With B2GP-PLYP-D3(BJ)//ωB97X-D3(BJ), we obtain for gaseous Rh(C5Me5)⁻ (quartet, anion of: (pentamethylcyclopentadienyl)rhodium) (remark: the doublet is spin-contaminated, so the true gap may differ much) an electronic energy difference E(doublet) − E(quartet) of 0.37 eV.
Calculations on the gas-phase dissociative electron attachment e⁻ + CuCp(thf) → Cu(thf) + Cp⁻ (thf: tetrahydrofuran) with B2GP-PLYP-D3(BJ)//ωB97X-D3(BJ) (remark: not checked against measurements) yield a thermodynamic threshold energy at 0 K of 1.39 eV.